{"compound": "an antiparallel bilayer of SnSe2 in AbC CbA stacking", "system": "at +4% biaxial strain, sites lettered from the bottom, anions in capitals", "method": "HSE06-D3(BJ) on r²SCAN+rVV10 geometries", "remark": "not checked against measurements; sensitive to the layer spacing, which this method didn't relax", "energy measured from that of the AbC AcB stacking sequence [meV per unit cell]": 177.54}
{"compound": "antiparallel bilayer of SnS2 with its upper layer shifted 5/12 of the cell's long diagonal from AbC CbA stacking", "system": "at +2% biaxial strain, sites lettered from the bottom, anions in capitals, AbC AcB is at 1/3", "method": "r²SCAN+rVV10", "remark": "not checked against measurements", "energy measured from that of the AbC AcB stacking sequence [meV per unit cell]": 10.77, "d_int (distance between the layers' facing atomic planes) [Å]": 3.101, "electrostatic potential step Δφ across the slab (vacuum above minus below) [mV]": 7.0}
{"compound": "antiparallel PtSe₂ bilayer at the midpoint of the sliding path from AbC AcB to AbC BaC", "system": "under -4% biaxial strain, stacking listed bottom to top, anions in uppercase", "method": "DFT-LDA", "remark": "not checked against measurements", "energy measured from that of the AbC AcB stacking sequence [meV per unit cell]": 28.35, "d_int (distance between the layers' facing atomic planes) [Å]": 2.976}
{"compound": "antiparallel bilayer of SnS2 on ZrS2 with its upper layer shifted 7/12 of the cell's long diagonal from AbC CbA stacking", "system": "sites lettered from the bottom, anions in capitals, strained to a common lattice, AbC AcB is at 1/3", "method": "r²SCAN+rVV10", "remark": "not checked against measurements", "energy measured from that of the AbC AcB stacking sequence [meV per unit cell]": 17.44, "d_int (distance between the layers' facing atomic planes) [Å]": 3.150, "electrostatic potential step Δφ across the slab (vacuum above minus below) [mV]": -5.4}
{"compound": "antiparallel PtSe₂/ZrS₂ heterobilayer with AbC BaC stacking (PtSe₂ on top)", "system": "stacking listed bottom to top, anions in uppercase, layers strained to a common in-plane lattice constant", "method": "DFT-LDA", "remark": "not checked against measurements", "energy measured from that of the AbC AcB stacking sequence [meV per unit cell]": 22.78, "d_int (distance between the layers' facing atomic planes) [Å]": 2.888, "electrostatic potential step Δφ across the slab (vacuum above minus below) [mV]": -101.7, "interlayer shear mode of rigid layers [1/cm]": 13.0, "layer-breathing mode (LBM) frequency for rigid layers [1/cm]": 31.4}
{"compound": "an antiparallel bilayer of SnSe2 on ZrSe2 in AbC BaC stacking", "system": "sites lettered from the bottom, anions in capitals, strained to a common lattice", "method": "HSE06-D3(BJ) on r²SCAN+rVV10 geometries", "remark": "not checked against measurements; sensitive to the layer spacing, which this method didn't relax", "energy measured from that of the AbC AcB stacking sequence [meV per unit cell]": 20.47}
{"compound": "antiparallel ZrSe₂ bilayer at the midpoint of the sliding path from AbC AcB to AbC BaC", "system": "under -4% biaxial strain, stacking listed bottom to top, anions in uppercase", "method": "rev-vdW-DF2", "remark": "not checked against measurements; rough, as the gap is nearly or fully closed; sensitive to the choice of valence shells", "energy measured from that of the AbC AcB stacking sequence [meV per unit cell]": 12.15, "d_int (distance between the layers' facing atomic planes) [Å]": 3.125}
{"compound": "an antiparallel bilayer of HfSe2 midway between AbC AcB and AbC BaC stacking", "system": "at +2% biaxial strain, sites lettered from the bottom, anions in capitals", "method": "optB86b-vdW", "remark": "not checked against measurements; sensitive to the choice of valence shells", "energy measured from that of the AbC AcB stacking sequence [meV per unit cell]": 13.61, "d_int (distance between the layers' facing atomic planes) [Å]": 3.211}